First-principles data

compound	symmetry	case	functional	remark	result
NiMg₂	No. 140	-	SevenNet-l3i5 (machine-learned potential)	-	VRH shear modulus G 25.17 GPa; Young's modulus (Voigt–Reuss–Hill average) 67.59 GPa; elastic constant C11 102.3 GPa; elastic constant C12 67.70 GPa; elastic constant C13 51.24 GPa; elastic constant C33 101.8 GPa
Pb4Se2STe	Cm	-1% uniaxial strain along [001]	GFN1-xTB (tight binding)	-	average volume per atom 26.1 Å³ per atom
SnCuPdZr	No. 216	-	vdW-DF3-opt1	-	N(E) within ~0.2 eV of E_F 0.358 states/eV per atom; Fermi velocity averaged over the Fermi surface 6.374 10⁵ m/s
β-ZrSi	No. 63	-	HLE17	-	N(E) within ~0.2 eV of E_F 0.306 states/eV per atom
ZnRuY₂	No. 123	-	r2SCAN	-	N(E) within ~0.2 eV of E_F 0.646 states/eV per atom; direction-averaged Drude plasma frequency 5.201 eV; basal-plane Drude plasma energy ħω_p 5.174 eV; bare c-axis plasma frequency ω_p,c 5.255 eV; (ρλ)_avg over directions 11.11 10⁻¹⁶ Ω m²; product of resistivity and electron mean free path in the ab plane 10.85 10⁻¹⁶ Ω m²
MgFeF6	R-3	+0.8% biaxial strain in the (0001) plane	r2SCAN	doubtful: two programs disagree under PBEsol	average volume per atom 12.2 Å³ per atom
half-Heusler SnCoTa	-	-	HSE06	-	calculated minimum vertical band gap 1.958 eV; orientationally averaged effective hole mass (harmonic average) 1.123 m₀
Mg₄CsP₃	No. 123	-	MACE-MPA-0 (machine-learned potential)	-	average volume per atom 25.1 Å³ per atom
Y2C3N6	C2/m	+2.4% biaxial strain in the (001) plane, other dimensions held	PBEsol	-	frequency of the lowest Γ-point optical mode (negative values denote imaginary frequencies) 103.7 cm⁻¹; relative permittivity ε_r (electronic contribution, averaged over directions) 4.531; static refractive index n(0) averaged over directions 2.129
Zn₃Ni₂Ru	No. 123	-	HISS	-	N(E) within ~0.2 eV of E_F 0.464 states/eV per atom
AgAuCl₆	No. 148	-	LDA	-	frequency of the lowest Γ-point optical mode (negative values denote imaginary frequencies) 52.30 cm⁻¹
Al₂In₃P₄Sb	No. 44	-	r2SCAN	-	average volume per atom 25.2 Å³ per atom